Crystal, Case, Method, Remark, Result
substitutional F at a site 4.0 Å below the Rh(110) surface, -, RPBE on rescaled rev-vdW-DF2 geometries, the same calculation in rev-vdW-DF2 missed its lab check on pure metals, formation energy of substitutional F on the Rh site relative to HF(g) − 1/2 H2(g) and Rh(s) 3.80 eV; segregation energy ΔE_seg referenced to a like site 5.2 Å beneath the surface (negative values favour this site) 0.03 eV
substitutional Ta at a site 1.2 Å below the Cu(110) surface, -, RPBE on rescaled rev-vdW-DF2 geometries, the same calculation in rev-vdW-DF2 missed its lab check on pure metals, substitution energy of Ta for Cu relative to bulk Ta and bulk Cu 1.14 eV; segregation energy ΔE_seg referenced to a like site 3.7 Å beneath the surface (negative values favour this site) -0.05 eV
N in place of one Al atom 5.7 Å below the Al-terminated NiAl(100) surface, N relaxes off the site, rev-vdW-DF2, "this method missed its lab check on pure metals; the clean slab may be magnetic; run without spin, though it may be magnetic", E_form(N_Al) with respect to NH3(g) − 3/2 H2(g) and solid Al 4.15 eV
N in place of one Si atom 4.5 Å below the Si-terminated hexagonal MoSi2(10-11) surface, N relaxes off the site, rev-vdW-DF2, this method missed its lab check on pure metals, E_form(N_Si) with respect to NH3(g) − 3/2 H2(g) and solid Si 3.53 eV